ZrHf₂GeO₈ (Pmm2, no. 25); MACE-MPA-0 (machine-learned potential); cell volume per atom 11.3 Å3/atom
SnSi₅ (P3m1, no. 156), +0.5% biaxial strain in the (0001) plane; GFN1-xTB (tight binding); cell volume per atom 23.6 Å3/atom
Ti₂ZrPb₃O₉ (Pm, no. 6); DFT-PBE; cell volume per atom 14.4 Å3/atom
Pb₂SbBr (P3m1, no. 156); DFT-PBEsol; cell volume per atom 38.8 Å3/atom